RPBE ΔSCF on r²SCAN+rVV10 geometries predicts that a surface Mo atom (bonded to 10 Mo, and to 2 C of the adsorbate; 0.2 Å above the adsorbate-free surface's top heavy atom; one of 2 alike) beside intact adsorbed MgCp2 on pristine molybdenum (110) substrate (coverage 0.89 per nm²) (remark: its lab check passed, but had no case like this; partly dissociated, with a bond stretched by over 18%) has a binding energy of the Mo 3d5/2 photoemission line (zero at the Fermi level, calibrated using one measured line) of 227.80 eV and a Mo 3d5/2 relative binding energy (substrate line set to zero) of -0.09 eV.